DFT (PBE) predicts that tetragonal Zn2TeSe [P-4m2, #115] has an energy of mixing from ZnSe and ZnTe in the F-43m structure of 22.61 meV/atom.